compound & symmetry & system & method & result \\
\hline
double perovskite Ba2YSbO6 & Fm-3m & La substitutional on Ba (La_Ba) & HSE06 & (1+/1-) transition level above the valence band 4.42 eV; (1+/1-) transition level below the conduction band 1.30 eV \\
Y3Cu3Sb4 & I-43d & Zr substitutional on Y (Zr_Y) & r2SCAN with HSE06 band edges & (1+/0) donor level above the valence band 0.62 eV; (1+/0) donor level below the conduction band 0.01 eV \\